PBEsol run on Y2GaAg in Fm-3m finished: phonon-limited resistivity at 300 K = 64.1 μΩ cm
HSE06 run on PdNiF6 in R-3 (remark: without LO-TO splitting) finished: highest zone-center phonon frequency = 603 cm-1
PBEsol+D3(BJ) run on Mg2SnO4 in Cmc21, at 5 GPa finished: theoretical smallest direct gap = 2.681 eV
WC run on Heusler MgNi2Sb finished: density of states within about 0.2 eV of the Fermi level = 0.425 states/eV per atom, mean Fermi velocity = 6.153 10⁵ m/s